Within r2SCAN meta-GGA, Be/Hf co-substituted wurtzite AlN with cation-site fractions of 16.7% Be and 16.7% Hf (stress-free, one quasi-random Al32Be8Hf8N48 cell, single domain) (remark: not checked against measurements) is found to have an e33 piezoelectric coefficient of 2.42 C/m², an e31 piezoelectric coefficient of -0.46 C/m², an e15 piezoelectric coefficient of -0.09 C/m² and a clamped-film piezoelectric coefficient e31,f of -1.62 C/m². Within r2SCAN+rVV10, wurtzite AlN with Hf on 2.08% of the cation sites and C on 2.08% of the anion sites (stress-free, one quasi-random Al47HfCN47 cell, single domain) (remark: not checked against measurements) is found to have an e33 piezoelectric coefficient of 1.74 C/m², an e31 piezoelectric coefficient of -0.64 C/m², an e15 piezoelectric coefficient of -0.30 C/m² and a clamped-film piezoelectric coefficient e31,f of -1.15 C/m². Within GGA-PBEsol, wurtzite Al0.75Sc0.25N with Y on 8.33% of the cation sites ((0001) film at +3% biaxial strain, one quasi-random Al32Sc12Y4N48 cell, single domain) (remark: not checked against measurements) is found to have an e33 piezoelectric coefficient of 3.58 C/m², an e31 piezoelectric coefficient of -0.75 C/m², an e15 piezoelectric coefficient of -0.12 C/m² and a clamped-film piezoelectric coefficient e31,f of -3.97 C/m². Within DFT-LDA, polar orthorhombic (Pca21) ZrO2 with La on 12.5% of the cation sites, Si on 6.25% of the cation sites and compensating vacancies on 3.12% of the O sites (stress-free, one quasi-random Zr26La4Si2O62 cell, single domain, axis 1 the long one and 3 along the polarization as counted from fluorite) (remark: not checked against measurements; the polar phase is strongly distorted; functionals disagree widely) is found to have an e33 piezoelectric coefficient of -2.47 C/m².